Calculated properties

a-InGaO (In:Ga = 1:1), metal atom (of those within 4 Å) whose 1s level changes most at an O vacancy (charge +2) by HSE06 ΔSCF on r2SCAN geometries (remark: not checked against measurements; a learned potential made the glass; without the cell's charged background, about 0.2 eV higher per unit of positive charge; some sites aren't minima in HSE06; some sites include a lasting rearrangement of the glass) => average In 3d binding energy shift for 27 sites occupied by In, with respect to the In average in the defect-free film 0.33 eV, lower end of the range of In 3d binding-energy shifts ΔEb at 27 In sites (zero at the In mean of the film without defects) -0.68 eV, ΔBE(In 3d) relative to the In mean in the defect-free film (max of 27 In sites) 0.96 eV, In 3d core-level shift (CLS) averaged over the 4 sites with 4 O as bonded neighbours and referenced to the mean In binding energy in the defect-free film 0.66 eV, In 3d core-level shift (CLS) averaged over the 16 sites with 5 O as bonded neighbours and referenced to the mean In binding energy in the defect-free film 0.41 eV, In 3d core-level shift (CLS) averaged over the 7 sites with 6 O as bonded neighbours and referenced to the mean In binding energy in the defect-free film -0.06 eV
monoclinic Ga2O3, In–H complex (In_Ga–H_i), charge +1, on the Ga site with 6 O at 1.94 to 2.07 Å, atom: In with 6 O at 2.06 to 2.26 Å, part of the defect by HSE06 ΔSCF on r2SCAN geometries (remark: such values missed their lab check, which had only other elements) => In 3d core-level binding energy shift relative to substitutional In on the Ga site in charge state 0 0.74 eV
amorphous In-Zn oxide (In:Zn = 1:3), In atom (with a share of the trapped electrons; neighbours O at 2.20, 2.25, 2.26, 2.27 and 2.38 Å; nearest metal Zn at 2.72 Å; 2.13 Å from the defect) at an O vacancy with one H 3.5 Å away (charge -1; as H on metal; the missing O was bonded to 1 In and 3 Zn; the metals nearest to the vacant site are Zn at 1.5 Å, Zn at 2.0 Å, Zn at 2.1 Å, In at 2.1 Å and In at 3.5 Å) by HSE06 ΔSCF on r2SCAN geometries (remark: not checked against measurements; a learned potential made the glass; it may ionize in a larger cell; metals trap two of the electrons, and in HSE06 such forms are almost never as stable as charge +1; without the cell's charged background, about 0.2 eV higher per unit of positive charge) => ΔBE(In 3d) relative to the In mean in the defect-free film -0.43 eV
amorphous In-Ga-Zn oxide (In:Ga:Zn = 1:2:1), In atom (neighbours O at 2.06, 2.09, 2.20 and 2.28 Å; H at 1.78 Å; nearest metal Ga at 3.04 Å; 1.78 Å from the defect) at an O vacancy with one H 3.9 Å away (charge -1; as H on metal; the missing O was bonded to 1 In and 2 Ga; the metals nearest to the vacant site are In at 1.4 Å, Ga at 1.7 Å, Zn at 2.2 Å, Ga at 2.8 Å and Zn at 3.6 Å) by HSE06 ΔSCF on r2SCAN geometries (remark: not checked against measurements; a learned potential made the glass; metals trap two of the electrons, and in HSE06 such forms are almost never as stable as charge +1; without the cell's charged background, about 0.2 eV higher per unit of positive charge) => ΔBE(In 3d) relative to the In mean in the defect-free film 0.01 eV
amorphous phase of In-Ga-Zn-O with 3:2:1 cation stoichiometry, In atom (with a share of the trapped electrons; neighbours O at 2.05, 2.09 and 2.23 Å; nearest metal Ga at 2.62 Å; 2.1 Å from the defect) at an O vacancy holding one H (charge -1; as H on metal; the missing O was bonded to 2 In, 1 Ga and 1 Zn; nearest metals Ga at 2.1 Å, In at 2.1 Å, Zn at 2.5 Å, In at 2.5 Å and In at 3.6 Å) by LAK ΔSCF on r2SCAN geometries (remark: not checked against measurements; a learned potential made the glass; metals trap two of the electrons, and in HSE06 such forms are almost never as stable as charge +1; includes a lasting rearrangement of the glass; without the cell's charged background, about 0.2 eV higher per unit of positive charge) => ΔBE(In 3d) relative to the In mean in the defect-free film -0.14 eV
amorphous phase of In-Ga-Zn-O with 3:1:1 cation stoichiometry, In atom (neighbours O at 1.99, 2.06, 2.18, 2.29 and 2.61 Å; nearest metal In at 3.16 Å; 2.46 Å from the defect) at an O vacancy (charge +2; the missing O was bonded to 3 In; nearest metals In at 2.2 Å, In at 2.5 Å, In at 3.1 Å, Ga at 3.5 Å and In at 3.5 Å) by HSE06 ΔSCF on r2SCAN geometries (remark: not checked against measurements; a learned potential made the glass; without the cell's charged background, about 0.2 eV higher per unit of positive charge) => ΔBE(In 3d) relative to the In mean in the defect-free film 0.88 eV
amorphous phase of In-Ga-Zn-O with 10:1:1 cation stoichiometry, In atom (neighbours O at 2.09, 2.09, 2.12, 2.18, 2.32 and 2.35 Å; nearest metal Ga at 3.03 Å; 2.92 Å from the defect) at interstitial H (charge +1; as a hydroxyl; nearest metals In at 2.8 Å, In at 2.9 Å, In at 2.9 Å, In at 3.0 Å and In at 3.0 Å) by r2SCAN ΔSCF (remark: not checked against measurements; a learned potential made the glass; includes a lasting rearrangement of the glass; without the cell's charged background, about 0.2 eV higher per unit of positive charge) => ΔBE(In 3d) relative to the In mean in the defect-free film -0.26 eV
a-InGaZnO4 model prepared by cooling at 3 K/ps, In atom (with a share of the trapped electrons; neighbours O at 2.12, 2.22, 2.27 and 2.33 Å; nearest metal In at 2.86 Å; 1.78 Å from the defect) at an O vacancy holding one H (charge -1; as H on metal; the missing O was bonded to 2 In and 1 Zn; nearest metals In at 1.8 Å, In at 1.9 Å, Zn at 2.2 Å, Ga at 3.3 Å and Zn at 3.5 Å) by HSE06 ΔSCF on r2SCAN geometries (remark: not checked against measurements; a learned potential made the glass; it may ionize in a larger cell; metals trap two of the electrons, and in HSE06 such forms are almost never as stable as charge +1; without the cell's charged background, about 0.2 eV higher per unit of positive charge) => ΔBE(In 3d) relative to the In mean in the defect-free film -0.66 eV
amorphous HfO2 on amorphous InGa3Zn2O8, In atom (bonded to 7 O at 2.14 to 2.50 Å; 3.0 Å from the defect's centre; 1.7 Å into the amorphous InGa3Zn2O8 from the interface) at a Ga vacancy with added 3 H (charge 0; 2.5 Å into the amorphous InGa3Zn2O8 from the interface) in a stack by r2SCAN ΔSCF on HSE06 geometries (remark: atoms' shifts narrowly missed their lab check; one small model of the interface) => In 3d BE shift vs. the same atom without the defect 0.09 eV
amorphous phase of In-Ga-Zn-O with 2:3:1 cation stoichiometry, In atom (with a share of the trapped electrons; neighbours O at 2.09, 2.24 and 2.26 Å; nearest metal Zn at 2.54 Å; 1.81 Å from the defect) at an O vacancy (charge 0; the missing O was bonded to 2 In, 1 Ga and 1 Zn; nearest metals Zn at 1.4 Å, In at 1.8 Å, In at 2.3 Å, Ga at 2.7 Å and Ga at 3.8 Å) by LAK ΔSCF on r2SCAN geometries (remark: not checked against measurements; a learned potential made the glass) => ΔBE(In 3d) relative to the In mean in the defect-free film -0.36 eV
amorphous phase of In-Ga-Zn-O with 4:1:1 cation stoichiometry, In atom (neighbours O at 2.12, 2.16, 2.19, 2.20 and 2.21 Å; H at 1.80 Å; nearest metal In at 2.96 Å; 1.8 Å from the defect) at an O vacancy holding two H (charge 0; as two H on metals; the missing O was bonded to 4 In; nearest metals In at 2.1 Å, In at 2.2 Å, In at 2.3 Å, In at 2.4 Å and Ga at 3.2 Å) by LAK ΔSCF on r2SCAN geometries (remark: not checked against measurements; a learned potential made the glass) => ΔBE(In 3d) relative to the In mean in the defect-free film -0.15 eV
amorphous In-Ga-Zn oxide (In:Ga:Zn = 1:4:1), metal with a share of the trapped electrons at an O vacancy (charge 0) by HSE06 ΔSCF on r2SCAN geometries (remark: not checked against measurements; a learned potential made the glass; some sites may ionize in a larger cell; some sites include a lasting rearrangement of the glass) => average In 3d binding energy shift for 10 sites occupied by In, with respect to the In average in the defect-free film -0.35 eV, lower end of the range of In 3d binding-energy shifts ΔEb at 10 In sites (zero at the In mean of the film without defects) -1.38 eV, ΔBE(In 3d) relative to the In mean in the defect-free film (max of 10 In sites) 0.11 eV, dispersion (1 s.d.) of indium 3d core-level shifts among the 10 such sites occupied by indium 0.44 eV